Calculated properties

Task: estimate the SevenNet-0 (machine-learned potential) result for tetragonal Cu2AlBS4 (I-4, #82) (-0.8% biaxial strain in the (001) plane).
Answer: lowest Γ-point phonon frequency excluding acoustic modes (imaginary reported as negative) 81.65 1/cm